Ca2 S3 Se1 Zn2 (space group No. 5) | r²SCAN+D3(BJ) | theoretical E_g^dir: 2.879 eV
Mo1 Pb1 Sn1 (space group No. 46) | r²SCAN+SOC | E_form: 0.24 eV/atom
Ag2 Ir1 La4 Ru1 (space group No. 6) | HSE06 hybrid DFT | electronic DOS in a window of about ±0.4 eV centered on the Fermi energy: 0.544 states/eV per atom
As5 Ga7 P2 (space group No. 160) | r2SCAN meta-GGA | E_form: -0.47 eV/atom
Cd1 S2 Zn1 (space group No. 115), external pressure of 1 GPa | PBE0 | theoretical E_g^dir: 3.170 eV
Cl2 F2 K1 Rb1 (space group No. 63) | mBEEF | E_form: -2.02 eV/atom
cubic zinc selenide | PBEsol0 | theoretical VBM–CBM gap: 2.90 eV [measured: band gap 2.6 eV (0 K)]
Ag2HfI6 (space group R-3) | TASK | direction-averaged hole mass m_h (harmonic mean): 0.937 m0
Sn4O (space group Pm-3m) | WC | electronic DOS in a window of about ±0.2 eV centered on the Fermi energy: 0.301 states/eV per atom
BaSr3Mg2As3P (space group Cm) | mBEEF | average volume per atom: 29.5 A^3/atom
Au3 Pt2 (space group No. 166), (0001) biaxial strain, ε = -2% | MACE-MPA-0 (machine-learned potential) (remark: without LO-TO splitting) | highest-frequency Γ mode without LO–TO splitting: 139 cm^-1
Co3N (space group P6322) | rMGGAC | total magnetic moment per atom: 0.97 μ_B/atom